Calculated properties

We ran r2SCAN on WMoS4 [Pm] (+1.5% biaxial strain in the (001) plane) and found that its effective mass of electrons is 0.58 m0. When orthorhombic MgPbO2 [Amm2] (-0.5% biaxial strain in the (010) plane) is calculated with PBEsol, the effective mass of electrons is 0.41 m0. When rhombohedral MgCdSiGeO6 [R3] (+2.25% biaxial strain in the (0001) plane) is calculated with PBE, the effective mass of electrons is 0.28 m0. We ran PBEsol on BaSrCa2Sn2 [Pmn21] (+3.6% shear strain between [001] and [100]) (remark: doubtful: the gap is so narrow that the bands may be inverted) and found that its effective mass of electrons is 0.19 m0. We ran PBE on tetragonal Pb3ZrTi2O9 [P4mm] (+1% biaxial strain in the (001) plane) and found that its effective mass of electrons is 0.82 m0. When trigonal Ga2AlP2As [P3m1] is calculated with WC (remark: doubtful), the effective mass of electrons is 0.12 m0. When a 2D form of indium(II) selenide (InSe) (+4.8% biaxial strain in its plane) is calculated with LDA, the effective mass of electrons is 0.16 m0. We ran r2SCAN on monoclinic LuTa3O9 [P2_1/m] (-0.75% biaxial strain in the (100) plane) (remark: doubtful) and found that its effective mass of electrons is 1.09 m0. When SiCO4 [P4/nbm] is calculated with r²SCAN+rVV10, the effective mass of electrons is 0.31 m0. We ran LDA on HfZrO4 [Pc] (-2% biaxial strain in the (100) plane) and found that its effective mass of electrons is 1.74 m0. We ran rSCAN on rhombohedral BaSrHf2O6 [R3m] (remark: doubtful) and found that its effective mass of electrons is 0.48 m0. When ScAlN2 [P4/mmm] is calculated with LDA, the effective mass of electrons is 0.18 m0. We ran PBEsol on YTaO4 [P-4m2] (at 4.5 GPa) (remark: doubtful) and found that its effective mass of electrons is 0.64 m0. We ran PBEsol on rhombohedral Sc4Al3N7 [R-3m] (-3% biaxial strain in the (0001) plane) and found that its effective mass of electrons is 0.32 m0. We ran optB86b-vdW on ScAl3O6 [Cm] (remark: doubtful) and found that its effective mass of electrons is 1.66 m0. When rhombohedral Li2TaNbO6 [R3] is calculated with PBE (remark: doubtful), the effective mass of electrons is 2.67 m0. When cubic lithium rhenate(VII) (LiReO4) [Fd-3m] is calculated with RPBE (remark: doubtful), the effective mass of electrons is 4.14 m0. When orthorhombic Sc2InN3 [Immm] (-2.4% uniaxial strain along [100]) is calculated with PBE, the effective mass of electrons is 0.41 m0. When monoclinic InGa2AlO6 [Cm] (+2% biaxial strain in the (010) plane) is calculated with revPBE+D3(BJ), the effective mass of electrons is 0.25 m0. When rhombohedral ScBN2 [R3m] is calculated with PBE, the effective mass of electrons is 1.26 m0. When trigonal InAlP2 [P3m1] is calculated with TASK, the effective mass of electrons is 0.41 m0. When monoclinic Y4AlGaN6 [Cm] is calculated with r2SCAN, the effective mass of electrons is 0.31 m0. When ScHO2 [Cmc21] (at 2 GPa) is calculated with rev-vdW-DF2 (remark: doubtful), the effective mass of electrons is 1.70 m0. When Mg6CdZnO8 [P4/mmm] is calculated with PBEsol, the effective mass of electrons is 0.27 m0. We ran rVV10 on rhombohedral AlB2N3 [R32] and found that its effective mass of electrons is 0.88 m0. We ran r²SCAN+SOC on rhombohedral Bi2PbHfO6 [R-3] (at 3 GPa) and found that its effective mass of electrons is 0.75 m0. When trigonal InGa2Al3N6 [P3m1] is calculated with PBE+SOC, the effective mass of electrons is 0.22 m0. We ran LDA (VWN) on rhombohedral Zn2SnSiO6 [R3] and found that its effective mass of electrons is 0.26 m0. When anatase-type tin(IV) oxide [I4_1/amd] (+2.4% biaxial strain in the (001) plane) is calculated with PBEsol, the effective mass of electrons is 0.23 m0. Experimentally, unstrained SnO2 (rutile, P42/mnm) has an electron mass of 0.24 m_e. When Hg2CrO4 [C2/c] (on the lattice of Hg2MoO4) is calculated with PBEsol, the effective mass of electrons is 0.60 m0. We ran r2SCAN on alpha-Fe2O3 [R-3c] (remark: doubtful: the run may have ended in a false, metastable or unconverged electronic or spin state) and found that its effective mass of electrons is 3.17 m0. When monoclinic ZnSn2GeO4 [Cm] is calculated with rev-vdW-DF2, the effective mass of electrons is 0.90 m0.